Computed values

formula; case; theory; nearest Cu neighbour distance from the In solute [Å]; Bader partial charge of the In impurity atom [e]; V_Voronoi of the In solute [Å³]
In impurity at the fcc Cu Σ9[1-10](111)/(-1-15) asymmetric tilt grain boundary; ground-state solute position, one solute per 1.00 nm² of boundary; r2SCAN; 2.59; 0.41; 13.9